Computed values

## cubic zinc cadmium telluride (ZnCd3Te4) (Pm-3m, #221)
r2SCAN results
mean density of states in a window of roughly ±0.4 eV centred on E_F: 0.317 states/eV per atom

## ZrSn3AsTe7 (Cm), close pair
PBE results
remark: doubtful: the cells may differ in a second way, such as a distortion that only some of them made, so their differences needn't come from the stated change
mean density of states in a window of roughly ±0.4 eV centred on E_F: 0.252 states/eV per atom

## tetragonal Si3C2Ge (I-4m2, #119), As atom occupying a Ge lattice site (As_Ge), 1 out of 5
r2SCAN+rVV10 results
mean density of states in a window of roughly ±0.4 eV centred on E_F: 0.110 states/eV per atom

## hexagonal HfReS2Se2 (P-6m2, #187), Br atom occupying a Se lattice site (Br_Se), biaxially strained by +2.4% in the ordered crystal's own (0001) plane, 1 out of 8
rev-vdW-DF2 results
mean density of states in a window of roughly ±0.4 eV centred on E_F: 0.465 states/eV per atom

## HfTiCO (R3m), Sn substituting for Ti, 1 in 7
PBEsol results
mean density of states in a window of roughly ±0.4 eV centred on E_F: 0.327 states/eV per atom

## cubic intermetallic Li2AgBi (F-43m, #216)
PBE results
mean density of states in a window of roughly ±0.4 eV centred on E_F: 0.092 states/eV per atom

## hexagonal chromium niobium sulfide (CrNb3S6) (P6322, #182), neutral Cr on the Nb site (Cr_Nb) (site 2 of 2), simulation box of 40 atoms
PBE results
mean density of states in a window of roughly ±0.4 eV centred on E_F: 0.234 states/eV per atom
spin polarization near the Fermi level: 73.60 %
total spin moment m_s of the cell: 13.07 Bohr magnetons
largest on-site spin moment: 3.241 Bohr magnetons

## C15 TiCo2 (Fd-3m, #227), Mn atom occupying a Ti lattice site (Mn_Ti), 1 out of 8
PBEsol results
remark: doubtful: the average over energy may be far from the value at the Fermi level itself, and can even change the other way
mean density of states in a window of roughly ±0.4 eV centred on E_F: 1.385 states/eV per atom